DFT results

With rev-vdW-DF2, we obtain for atomic H adsorbed on Mo(110) precovered with 2.7 N(CH3)2 per nm² (1.12 nm² cell) a shortest H–Mo bond length between adsorbate and surface of 1.93 angstrom.

Calculations on C2H6 on a tetragonal MoSi2(110) surface terminated by both Mo and Si atoms with rev-vdW-DF2 yield a shortest H–Mo bond length between adsorbate and surface of 2.14 angstrom, a d_max(C-H) within the adsorbate of 1.13 angstrom and a C-C bond length of the adsorbed species of 1.52 angstrom.

Calculations on atomic H adsorbed on Mo/N-terminated β-Mo2N(001) with rev-vdW-DF2 yield a shortest H–Mo bond length between adsorbate and surface of 2.12 angstrom.

Calculations on H/Mo3Si(110) (adatom, Si-terminated surface, preadsorbed Br at 7.4 nm⁻²) (supercell area of 1.35 nm²) with rev-vdW-DF2 yield a shortest H–Mo bond length between adsorbate and surface of 1.90 angstrom.